Simulation summary

[r2SCAN+rVV10] initially unpassivated palladium (110) surface with chlorine adsorbed to an areal density of 14.0 atoms/nm², periodic surface cell, 0.86 nm² in area (remark: a rebuilt layer, which a real surface needn't reach; from a provisional projection; its electronic state is in doubt; r2SCAN+rVV10's magnetism here may be an artefact): mean Cl-Pd ICOHP (added Cl bonded to 2 Pd, with at least one of those over 0.6 Å above it) = -2.25 eV, mean Cl-Pd bond order ICOBI (added Cl bonded to 2 Pd, with at least one of those over 0.6 Å above it) = 0.36